First-principles data

Compound; Space group; Functional; Elastic Debye temperature [K]
Nb3Co4Ge4; Immm; r²SCAN; 468.6
Hf3Ta4N7; C2/m; GGA-PBEsol; 456.2
WNi2; C2/m; HSE; 394.4
In6PAs5; C222; PET-MAD-S 1.6 (machine-learned potential); 234.0
BeCd6Se7; R3; GGA-PBEsol; 205.6
CuPd4Se; C2/m; GGA-PBEsol; 253.3
TaCoNi; Cmcm; HSE; 393.2
In3GaAs2Sb2; Pmm2; PET-OMat-S (machine-learned potential); 213.9